Computed values

At the PET-OMat-S (machine-learned potential) level, InScSe2 (P4/mmm) shows a C44 of 11.37 GPa, a Poisson's ratio from the Hill-averaged bulk and shear moduli of 0.343, an isotropic aggregate VP of 3.893 km/s, a S-wave velocity of the polycrystalline material of 1.905 km/s and a θD from elastic constants of 220.6 K.